| formula | space group | system | theory | remark | result |
|---|---|---|---|---|---|
| Mg3CdTe4 | P-43m | Si on Cd's site, an ordered alloy | HSE06 | spin-orbit coupling matters here, and is left out; a charge may not be stable; the host's gap may be too narrow | acceptor ionization energy (0/1−) 2.74 eV; (0/1−) acceptor level below the conduction band 0.02 eV |
| a-Si:H with C_H = 10 at.% (simulation cell: H$_{12}$Si$_{108}$) | - | one NH3 molecule, at one cell's bottleneck, in a ring of 16 Si atoms, centred 0.81 Å from the nearest atom of the undisturbed glass, closest contact H to H 1.64 Å | transition-state theory on r²SCAN+rVV10 | not checked against measurements; a learned potential made the glass; may hold only below about 10^-5 Pa; for the intact gas, which may also react with the glass; uncertain by an order of magnitude or more; a real film may be far more permeable | log10 P at 25 °C for that cell (dilute-gas permeability P in mol/(m·s·Pa)) -35.4 |
| α-Ga$_{2}$O$_{3}$ (R-3c) with a 2.08% Cl fraction on the O sublattice (1.3×10²¹ cm⁻³) | - | periodic array of neutral dopants, at the undoped r2SCAN lattice, no spin-orbit coupling | LAK on r²SCAN geometries | not checked against measurements | electron–dopant scattering potential (rms matrix element × cell volume) for states 0.70 Å⁻¹ apart and 1.31 eV from the band edge 2 eV Å³ |
| tetragonal zirconium(IV) silicate | I4$_{1}$/amd | Al–vacancy complex (AlSi–VO), charge +2, spin 1/2, about C1 symmetry | PBEsol on HSE06 geometries | - | combined contribution of all aluminum atoms to the net spin magnetisation 0.00 electrons; combined contribution of all oxygen atoms to the net spin magnetisation 1.02 electrons; combined contribution of all silicon atoms to the net spin magnetisation 0.00 electrons; combined contribution of all zirconium atoms to the net spin magnetisation -0.02 electrons |
| orthorhombic hafnium(IV) oxide | Pca2$_{1}$ | F–Y complex (FO–YHf), charge -1, spin 1/2, on the O site with 3 Hf at a mean 2.10 Å, about C1 symmetry, nucleus: O with 4 Hf at 2.12 to 2.21 Å, 2.13 Å from the atom with the most spin | HSE06 | this charge is never the stable one; the electron may be partly the host's own | oxygen-17 hyperfine interaction tensor eigenvalue closest to zero -2.66 MHz; ¹⁷O HFC principal value A$_{ii}$ (second largest in magnitude) -3.50 MHz; largest-magnitude principal value of the ¹⁷O hyperfine tensor -25.4 MHz; A$_{iso}$^core(¹⁷O) 4.71 MHz |
| AlAs (F-43m) with Zn on 1.56% of the Al sites (3.4×10²⁰ cm⁻³) | - | periodic array of neutral dopants, at the undoped r2SCAN lattice, no spin-orbit coupling | TASK on r²SCAN geometries | not checked against measurements | number of free holes per dopant atom 1 |
| CH$_{2}$C(N)NC* → CH$_{2}$CN* + CN* on Al/Ru-terminated RuAl(110) | - | - | optB88-vdW//rev-vdW-DF2 | the same calculation in rev-vdW-DF2 missed its lab check | E$_{a}$ from the adsorbed reactant 0.88 eV |
| cubic platinum dialuminide | Fm$\bar{3}$m | substrate-free layer, 1.46 nm thick, parallel to the (110) plane, 7 atomic layers | RPBE on rescaled r²SCAN geometries | not checked against measurements | energy per atom relative to the bulk crystal at 0 K 0.182 eV/atom; energy relative to bulk, normalised to the nominal surface area (T = 0 K) 1.21 J/m2 |
| SiMe3(NMe2) adsorbed on bare tetragonal SrTiO3(001), SrO-ended | - | coverage 0.83 per nm², intact | r²SCAN+rVV10 | the real surface's reconstruction is left out | shortest N-Sr bond length between adsorbate and surface 2.83 Å; largest-magnitude change in Si-N bond length on adsorption (signed) 0.027 Å; largest-magnitude change in C-N bond length on adsorption (signed) 0.018 Å; largest-magnitude change in Si-C bond length on adsorption (signed) -0.012 Å |
| gas-phase oxidative addition NbHCp2 + SiH2Cl2 → NbH(SiH2Cl)Cp2Cl | - | - | ωB97M-V on a saddle from the learned potential OrbMol-v2 | not checked against measurements; DFT didn't confirm this saddle | E(TS) − E(separated reactants), triplet path 135.5 kJ/mol |
| 4H-carborundum | - | Mg–P complex (MgSi–PC), 4H polytype, charge +1, spin 1, on the quasi-cubic site of C and the quasi-cubic site of Si, about Cs symmetry, nucleus: Si with 4 C at 1.86 to 1.92 Å, 1.89 Å from the atom with the most spin, mean of 2 alike | HSE06 | the isotropic part lacks core polarization | smallest-magnitude principal value of the ²⁹Si hyperfine tensor 10.6 MHz; ²⁹Si hyperfine parameter A$_{2}$ (principal values ordered by magnitude) 13.4 MHz; largest-magnitude principal component of A(²⁹Si) 13.8 MHz |
| glassy HfSiO$_{4}$ | - | reaction Hf-O + CH3OH → Hf-OCH3 + H-O of one molecule with one Hf-O bond, at one 2.11 Å bond picked as typical, with the attacked Hf bonded to 6 O, and the leaving O to 1 Si and 2 Hf at angles of 92° and 135° to the bond | rev-vdW-DF2 on r²SCAN+rVV10 geometries | barely checked against measurements; a learned potential made the glass; other bonds change too; probably about 0.2 eV too low, to judge by coupled cluster on molecules; the search is unsure in glasses with a metal; the attacked bond doesn't fully break | transition-state energy relative to the gas-phase molecule and pristine glass 1.58 eV; E$_{TS}$ − E(lowest state of the molecule beside the bond) 1.02 eV |
| zinc blende Zn0.67Mg0.33O with Al on 8.33% of the cation sites and compensating vacancies on 4.17% of the cation sites | - | stress-free, one quasi-random Zn26Mg16Al4O48 cell | HSE06 on r²SCAN+rVV10 geometries | not checked against measurements | energy above the wurtzite phase 37.1 meV per formula unit |
| transfer of one nitrogen atom from N$_{2}$O* to the surface, leaving NO*, on Mo(110) initially covered with 2.3 Cp rings/nm² | - | 1.75 nm² cell | RPBE//rev-vdW-DF2 | not checked against measurements; an adsorbed state may be short-lived; it may split as it lands | energy of reaction with all species adsorbed separately -1.75 eV |
| otherwise uncovered (110) surface of GaSb | - | reaction AsH2* + H* → AsH* + H2(g) (elimination from an adsorbed fragment; the group's H leaves with the other site's H) at two bonded surface atoms (Ga-AsH2 and Sb-H), 1.58 nm² cell | RPBE//r²SCAN+rVV10 | not checked against measurements; the path's product lies well above the lowest | reverse activation energy from the adsorbed products 1.07 eV |
| cubic hafnium(III) nitride | Fm$\bar{3}$m | migration of the Ar interstitial, at rest Ar takes a site of N and pushes that atom out | PBEsol on rescaled r²SCAN geometries | not checked against measurements; the small cell strains the interstitial, raising its energy; the small cell strains the saddle, raising its energy | migration energy for three-dimensional diffusion excluding zero-point energy 1.74 eV; 3D diffusion barrier with r2SCAN zero-point correction 1.73 eV |
| gaseous SnH2(CO)⁻ | - | doublet, in loosely held pieces, anion of: carbonyldihydridotin | ωB97X-D3(BJ) | - | ZPVE 0.418 eV; minimum harmonic frequency ω$_{min}$ 51 cm^-1; highest harmonic vibrational frequency 2214 cm^-1 |
| one In atom on free-standing monolayer 1H-MoS2 with one S vacancy in the upper face, at 6% biaxial tension | - | at the transition state for passing through | r²SCAN+rVV10 | - | z − z$_{mid}$, with z$_{mid}$ the mid-plane of the sheet -1.91 Å; QTAIM charge of In 0.78 e; m$_{Hirshfeld}$(In) 0.06 Bohr magnetons; M$_{tot}$ 1 Bohr magnetons; minimum In–S distance 2.42 Å; minimum In–Mo distance 2.78 Å |
| amorphous mixed oxide of indium, gallium and zinc in the atomic proportions 10:1:1 | - | In atom (bonded to 5 O at 2.07 to 2.27 Å), defect-free, quenched sample 6 | LAK on r²SCAN geometries | such values missed their lab check, which had only other elements; a learned potential made the glass; the sign means little, as η is near 1 | ¹¹⁵In nuclear quadrupole coupling constant (C_Q) -87 MHz |
| Cl-capped Ge(111) (Cl:Ge = 1:1 in the top layer) carrying 14.4 adsorbed O per nm² | - | 1.25 nm² cell | rev-vdW-DF2//r²SCAN+rVV10 | a rebuilt layer, which a real surface needn't reach; r2SCAN+rVV10 missed its lab check on level shifts | ΔV$_{vac}$ relative to the unmodified surface, referenced to the bulk-like potential in the slab interior -0.10 eV |
| gas-phase reaction SiCl3(CH2CH2CH3) + Si(OCH3)(OSiH3)3 → SiCl2(OCH3)(CH2CH2CH3) + SiCl(OSiH3)3 | - | second reactant: a molecular model of a methoxy group; surface modeled: silica | ωB97X-D3(BJ) | - | molar reaction entropy Δ$_{r}$S at T = 298 K and p = 1 bar -6.7 J/(mol K) |
| an N vacancy with added 2 H near the interface of Al2SiO5 on GaN(0001) | - | 1.5 Å into the GaN from interface 1, the Ga face, (0001), of GaN against Al2SiO5 | HSE06 | one site in one model; its depth differs with its charge; this method missed its lab check | thermodynamic charge transition level ε(+1/-1) referenced to the GaN valence band maximum 3.11 eV |
| bixbyite yttrium sesquioxide | - | Ca–Ge complex (CaY–GeY), charge 0, on the Y site with 6 O at 2.25 to 2.33 Å, atom: Ge with 4 O at 1.80 to 1.82 Å, part of the defect | r2SCAN | - | ground-state Bader charge of Ge 2.38 e |
| β-ZrF$_{4}$ (100) facet | - | ligand transfer F* + Ga(CH3)3 → CH3* + GaF(CH3)2, which hands CH3 to a top Zr atom (originally bonded to 6 F), 1.54 nm² cell | transition-state theory on ωB97M-V//r²SCAN+rVV10 | r2SCAN+rVV10 missed its lab check on barriers; a higher saddle may lie on the way; a lower path may exist; the products lie above the transition state | log10 of the reaction rate per free site (s⁻¹) from the gas at 1 Torr and 350 °C 4.0; log10 of the rate constant (s⁻¹) from the adsorbed state at 150 °C 10.9; log10 of the rate constant (s⁻¹) from the adsorbed state at 250 °C 11.1; log10 of the rate constant (s⁻¹) from the adsorbed state at 350 °C 11.3 |